Calculated properties

| formula | symmetry | case | method | result | experiment |
|---|---|---|---|---|---|
| Ag3Sn | P-6m2 | - | LDA | density 10.16 g/cm³; lattice constant a 3.002 Å; lattice constant c 9.262 Å; mean distance from the Ag site to its 12 nearest neighbours 2.932 Å | Ag3Sn (Cu3Ti type (oP8), Pmmn): density = 9.93 g/cm³ |
| Pb3Si3N8 | R-3m | - | PBE | density 8.151 g/cm³; mean distance to the nearest neighbour 1.932 Å; lattice constant a 6.127 Å; lattice constant c 15.38 Å; mean distance from the Pb site to its 6 nearest neighbours 2.270 Å | - |
| Pd3Rh | Pm-3m | - | PBE | density 11.67 g/cm³; mean distance to the nearest neighbour 2.769 Å; lattice constant a 3.916 Å; mean distance from the Rh site to its 12 nearest neighbours 2.769 Å | - |
| B1 InN | - | +1.6% [001] uniaxial strain | PBE | density 8.146 g/cm³; mean distance to the nearest neighbour 2.343 Å; shortest distance from In to its first shell of neighbours 2.343 Å; longest distance from In to its first shell of neighbours 2.392 Å; mean transverse strain -0.470 % | unstrained InN (wurtzite, P63mc): density = 6810 kg/m³ (300 K) |
| ordered Si0.5Ge0.5 | P63/mmc | - | r2SCAN | density 4.688 g/cm³; mean distance to the nearest neighbour 2.614 Å; lattice constant a 3.748 Å; lattice constant c 5.866 Å; shortest distance from Si to another atom 2.614 Å | - |
| Ba2BiTaO6 | P4/mmm | - | r2SCAN | density 7.955 g/cm³; mean distance to the nearest neighbour 2.255 Å; lattice constant a 4.289 Å; lattice constant c 8.629 Å; mean distance from the Ba site to its 12 nearest neighbours 3.043 Å | - |
| Ti | Im-3m | - | PBE | density 4.607 g/cm³; mean distance to the nearest neighbour 2.819 Å; lattice constant a 3.256 Å; mean distance from the Ti site to its 8 nearest neighbours 2.819 Å | density = 4.35 g/cm³ (β, high-temperature phase, first solid formed on freezing), a = 3.32 Å (BCC, above 882 C) |
| NiCuAl | Pmmm | - | PBEsol | density 5.854 g/cm³; mean distance to the nearest neighbour 2.363 Å; lattice constant a 2.623 Å; lattice constant b 3.999 Å; lattice constant c 12.10 Å; mean distance from the Ni site to its 10 nearest neighbours 2.525 Å | - |
| B2 NiAl | - | +1% biaxial strain parallel to (001) | PBE | density 5.845 g/cm³; mean distance to the nearest neighbour 2.510 Å; shortest distance from Al to its first shell of neighbours 2.510 Å; longest distance from Al to its first shell of neighbours 2.510 Å; strain normal to the (001) plane -1.442 % | unstrained NiAl (Pm-3m): density = 5.9 g/cm³ (298 K) |
| WHfS4 | P-6m2 | - | PBE+D3(BJ) | density 7.066 g/cm³; mean distance to the nearest neighbour 2.475 Å; lattice constant a 3.320 Å; lattice constant c 12.07 Å; mean distance from the Hf site to its 6 nearest neighbours 2.506 Å | - |
| BiIn2GaO6 | R3 | - | PBE | density 7.522 g/cm³; mean distance to the nearest neighbour 2.101 Å; lattice constant a 5.569 Å; lattice constant c 14.90 Å; mean distance from the Bi site to its 6 nearest neighbours 2.413 Å | - |
| FeCr2S4 | Fd-3m | -1.2% uniaxial strain along [110] | PBEsol | density 4.219 g/cm³; mean distance to the nearest neighbour 2.252 Å; shortest distance from Fe to its first shell of neighbours 2.209 Å; longest distance from Fe to its first shell of neighbours 2.215 Å; mean transverse strain 0.355 % | unstrained FeCr2S4 (daubréelite, Fd-3m): density = 3.842 g/cm³ (X-ray) |
| LiCaF3 | Cmcm | - | PBE | density 2.610 g/cm³; mean distance to the nearest neighbour 2.155 Å; lattice constant a 3.220 Å; lattice constant b 10.11 Å; lattice constant c 8.130 Å; mean distance from the Ca site to its 6 nearest neighbours 2.261 Å | - |
| RuRhNiAl | F-43m | - | PBEsol | density 9.534 g/cm³; mean distance to the nearest neighbour 2.540 Å; lattice constant a 5.865 Å; mean distance from the Rh site to its 8 nearest neighbours 2.540 Å | - |
| Hf2Ag | I4/mmm | - | PBEsol | density 12.90 g/cm³; mean distance to the nearest neighbour 2.972 Å; lattice constant a 3.182 Å; lattice constant c 11.82 Å; mean distance from the Hf site to its 12 nearest neighbours 3.061 Å | - |
| CuTlO2 | R-3m | - | PBEsol | density 10.32 g/cm³; mean distance to the nearest neighbour 2.232 Å; lattice constant a 3.247 Å; lattice constant c 15.86 Å; mean distance from the Cu site to its 6 nearest neighbours 2.161 Å | - |